{"formula": "BaSiO3", "sg": "P-1", "measured": "BaSiO3 (P212121): density 4.4 g/cm³", "xc": "r2SCAN meta-GGA", "volumetric mass density [g/cm3]": 4.37, "energy relative to the most stable decomposition products [meV/atom]": 28, "cohesive energy [eV per atom]": 6.26}
{"formula": "ZrSnTe3", "sg": "Pnma", "xc": "r2SCAN+rVV10", "volumetric mass density [g/cm3]": 5.96, "cohesive energy [eV per atom]": 4.12}
{"formula": "Th5Rh2", "sg": "C2/c", "xc": "r2SCAN meta-GGA", "volumetric mass density [g/cm3]": 11.55, "energy relative to the most stable decomposition products [meV/atom]": 42, "cohesive energy [eV per atom]": 6.34, "DOS at the Fermi level [per eV per atom]": 1.07}
{"formula": "Ca4NiO6", "sg": "R-3c", "xc": "r2SCAN meta-GGA", "volumetric mass density [g/cm3]": 3.96, "energy relative to the most stable decomposition products [meV/atom]": -9, "cohesive energy [eV per atom]": 5.37}
{"formula": "Tl2SnCl6", "sg": "Fm-3m", "xc": "r2SCAN+rVV10", "volumetric mass density [g/cm3]": 5.11, "energy relative to the most stable decomposition products [meV/atom]": -81, "cohesive energy [eV per atom]": 3.09}
{"formula": "Dy2Co2Ga", "sg": "Immm", "case": "no spin", "xc": "r2SCAN meta-GGA", "volumetric mass density [g/cm3]": 9.55, "DOS at the Fermi level [per eV per atom]": 0.877}
{"formula": "AlSiCN", "sg": "Pmn21", "xc": "r2SCAN meta-GGA", "volumetric mass density [g/cm3]": 3.24, "cohesive energy [eV per atom]": 6.08}
{"formula": "rock-salt TaC", "sg": "Fm-3m", "measured": "density 14.5 g/cm³ (NaCl type, X-ray density), cohesive energy 1635 kJ/mol, or 8.473 eV per atom (B1)", "xc": "r2SCAN meta-GGA", "volumetric mass density [g/cm3]": 14.43, "energy relative to the most stable decomposition products [meV/atom]": -29, "cohesive energy [eV per atom]": 8.43, "DOS at the Fermi level [per eV per atom]": 0.30}
{"formula": "Ca2Ir2Zn", "sg": "Immm", "xc": "DFT (PBEsol)", "volumetric mass density [g/cm3]": 8.80, "energy relative to the most stable decomposition products [meV/atom]": 48, "DOS at the Fermi level [per eV per atom]": 0.76}
{"formula": "Co2FeSi", "sg": "Fm-3m", "xc": "r2SCAN meta-GGA", "volumetric mass density [g/cm3]": 7.65, "energy relative to the most stable decomposition products [meV/atom]": -44, "cohesive energy [eV per atom]": 5.10, "DOS at the Fermi level [per eV per atom]": 0.17}
{"formula": "FePd9Ga2", "sg": "P4/mmm", "xc": "r2SCAN meta-GGA", "volumetric mass density [g/cm3]": 10.95, "energy relative to the most stable decomposition products [meV/atom]": 44, "cohesive energy [eV per atom]": 4.29, "DOS at the Fermi level [per eV per atom]": 0.72}
{"formula": "ScP5", "sg": "P21/m", "xc": "optB86b-vdW", "volumetric mass density [g/cm3]": 3.01, "energy relative to the most stable decomposition products [meV/atom]": 30}